the aqueous cleavage of the Si-N bond of Si(NH2)3-N(SiH3)2 (a cluster model of silicon nitride) by HF with H3PO4, 3 further explicit waters, etchant at 1 mol/L, its parts already together, associative path / PBE0-D3(BJ)/SMD//B3LYP-D4 (remark: this method missed its lab check; probably overstates the barrier, as another protonated group would leave first; ωB97M-V's Si-N barriers are far below those from measured etch rates) / Gibbs energy barrier at 25 °C (largest rise from the reactants or any minimum reached first, even off the path): 123.8 kJ/mol / log10 of the Eyring rate per bond in s⁻¹ (25 °C, 1 mol/L of preassociated etchant): -8.9
aqueous cleavage of the Si-O bond of Si(OH)-O at a corner of the prism Si6O9, on the edge between its two triangles, whose other corners bear H (a cluster model of SiO2) by OH⁻, 3 added explicit waters, c(etchant) = 1 mol/L, along the associative path / PBE0-D3(BJ)/SMD//B3LYP-D4 (remark: this method missed its lab check) / Gibbs energy barrier at 25 °C (largest rise from the reactants or any minimum reached first): 69.8 kJ/mol / log10 of the Eyring rate per bond in s⁻¹ (25 °C, 1 mol/L of etchant): 0.6
the aqueous cleavage of the Si-H bond of Si(SiH3)(PH2)(OH)-H (a cluster model of silicon with phosphorus) by HF, 3 further explicit waters, etchant at 1 mol/L, an alternative to the lowest path found, associative path / LC-ωPBE-D3(BJ)/SMD//B3LYP-D4 (remark: this method missed its lab check; a structure keeps a stray imaginary mode) / Gibbs energy barrier at 25 °C (largest rise from the reactants or any minimum reached first): 73.2 kJ/mol
reaction of aqueous HF with Si(SiH$_3$)$_2$(OH)-H (a cluster model of silicon) that breaks the Si-H bond, 3 added explicit waters, c(etchant) = 1 mol/L, along the associative path / DLPNO-CCSD(T)/CBS//B3LYP-D4 plus ωB97M-V/SMD solvation (remark: this method missed its lab check) / Gibbs energy barrier at 25 °C (largest rise from the reactants or any minimum reached first): 76.3 kJ/mol / log10 of the Eyring rate per bond in s⁻¹ (25 °C, 1 mol/L of etchant): -0.6
the aqueous cleavage of the Si-Si bond of SiH2(SiH3)-SiH3 (a cluster model of silicon) by OH⁻, 3 further explicit waters, etchant at 1 mol/L, associative path / PBE0-D3(BJ)/SMD//B3LYP-D4 (remark: this method missed its lab check) / Gibbs energy barrier at 25 °C (largest rise from the reactants or any minimum reached first): 58.5 kJ/mol / log10 of the Eyring rate per bond in s⁻¹ (25 °C, 1 mol/L of etchant): 2.5
aqueous cleavage of the Si-O bond of Si(OSiH3)F2-OSiH3 (a cluster model of SiO2) by water (helped by acetic acid), 3 added explicit waters, c(etchant) = 1 mol/L, along the associative path / ωB97M-V/SMD//B3LYP-D4 (remark: this method missed its lab check) / Gibbs energy barrier at 25 °C (largest rise from the reactants or any minimum reached first): 46.5 kJ/mol / log10 of the Eyring rate per bond in s⁻¹ (25 °C, 1 mol/L of etchant): 4.6 / log10 of the second-order Eyring rate constant per bond in L mol⁻¹ s⁻¹ (25 °C, dilute limit): 4.6
aqueous Si-N acid hydrolysis of Si(OH)$_3$-NHSiH$_3$ (SiN cluster model) with H$_3$O⁺, explicit solvation by 3 further H2O, 1 mol dm⁻³ etchant, associative mechanism as an alternative to the lowest route found / r2SCAN-D4/SMD//B3LYP-D4 (remark: this method missed its lab check; ωB97M-V's Si-N barriers are far below those from measured etch rates) / Gibbs energy barrier at 25 °C (largest rise from the reactants or any minimum reached first): 38.5 kJ/mol
the aqueous oxidation of the Ga-As bond of GaCl2(H2O)-AsH2 (a cluster model of GaAs) by H2O2, 3 further explicit waters, etchant at 1 mol/L, multistep oxidation / ωB97M-V/SMD//B3LYP-D4 (remark: this method missed its lab check; B3LYP-D4 and ωB97M-V disagree, so the saddle may be misplaced; probably too high, as this functional overestimates saddles with a long O-O bond; the metal has fewer neighbors than in many solids, so may react far more easily than its film; the metal may hold too few waters; ωB97M-V's barriers on metals are below measured ones) / Gibbs energy barrier at 25 °C (largest rise from the reactants or any minimum reached first): 106.3 kJ/mol / log10 of the Eyring rate per bond in s⁻¹ (25 °C, 1 mol/L of etchant): -5.8
H$_2$SO$_4$-aided aqueous reaction of water with the SiO$_2$ model cluster SiF$_3$-OSi(OH)$_3$ that breaks the Si–O bond, with 3 extra water molecules treated explicitly, 1 mol L⁻¹ preassembled etchant, via an associative pathway / r2SCAN-D4/SMD//B3LYP-D4 (remark: this method missed its lab check) / Gibbs energy barrier at 25 °C (largest rise from the reactants or any minimum reached first): 44.7 kJ/mol / log10 of the Eyring rate per bond in s⁻¹ (25 °C, 1 mol/L of preassociated etchant): 5.0
water-induced Si–H bond rupture in Si(GeH$_3$)$_3$–H, a cluster model for SiGe, in aqueous solution, +3 explicit H2O, pure H2O, associative / r2SCAN-D4/SMD//B3LYP-D4 (remark: this method missed its lab check) / Gibbs energy barrier at 25 °C (largest rise from the reactants or any minimum reached first): 119.6 kJ/mol / log10 of the Eyring rate per bond in s⁻¹ (25 °C, in pure water): -8.2
HF-induced splitting of Ge(SiH$_3$)(OH)$_2$-SiH$_3$ (SiGe model cluster) at its Ge–Si bond under aqueous conditions, 3 added explicit waters, c(etchant) = 1 mol/L, along the associative path / DLPNO-CCSD(T)/CBS//B3LYP-D4 plus ωB97M-V/SMD solvation (remark: this method missed its lab check; ωB97M-V's barriers for Ge and SiGe are far above those from measured etch rates) / Gibbs energy barrier at 25 °C (largest rise from the reactants or any minimum reached first): 163.9 kJ/mol / log10 of the Eyring rate per bond in s⁻¹ (25 °C, 1 mol/L of etchant): -15.9
cleavage of the Si–N bond of the silicon nitride cluster model Si(NHSiH$_3$)$_3$-NH$_2$ by H$_2$SO$_4$ in aqueous solution, with 3 extra water molecules treated explicitly, 1 mol L⁻¹ preassembled etchant, via an associative pathway / ωB97M-V/C-PCM//B3LYP-D4 (remark: this method missed its lab check; ωB97M-V's Si-N barriers are far below those from measured etch rates) / Gibbs energy barrier at 25 °C (largest rise from the reactants or any minimum reached first): 50.0 kJ/mol / log10 of the Eyring rate per bond in s⁻¹ (25 °C, 1 mol/L of preassociated etchant): 4.0